DFT-PBEsol run on Cr5Si3 (I4/mcm), (211) surface, no spin finished: work function = 4.7 eV
DFT-r2SCAN run on CoCu₃Al₄ (1 0 4) (P4/mmm) finished: r2SCAN molecular adsorption energy of NH₃ = -0.71 eV
DFT-PBEsol run on Ti₄Nb₃Mo₂ (0 1 3̄) (P1̄) finished: specific surface energy = 2.3 J m-2
r2SCAN+rVV10 run on CaSb2Te4 (R-3m) finished: shear modulus G = 20 GPa, modulus of elasticity in tension = 50 GPa
r2SCAN+rVV10 run on KPtSb₂ (1 1 0) (Cmcm) finished: specific surface energy = 0.5 J m-2
DFT-r2SCAN run on Ga₂Ti₇O₆ (2 0 1̄) (C2/m) finished: specific surface energy = 1.2 J m-2
r2SCAN+rVV10 run on LiCd₂InTe₄ (0 0 1) (I4̄2m) finished: specific surface energy = 0.5 J m-2
DFT-r2SCAN run on TiTa₂B₂ (2 0 1) (P4/mbm) finished: work function = 4.3 eV
DFT-r2SCAN run on TbMgGa₃ (Cmcm) finished: density = 6.35 g/cc, energy above the convex hull of competing phases = 5 meV/atom, density of states at the Fermi level = 0.37 per eV per atom
DFT-r2SCAN run on Mn₃WO₆ (101̄0) (R3̄) finished: specific surface energy = 1.1 J m-2
DFT-r2SCAN run on palladosilicide (Pd₂Si), Cl interstitial finished: relaxation volume of one Cl interstitial = 25.2 Å3, net spin moment change of the simulation cell after inserting one chlorine atom = 0.00 Bohr magnetons
DFT-r2SCAN run on Ti3N2 (C2/m), (30-1) surface finished: specific surface energy = 1.9 J m-2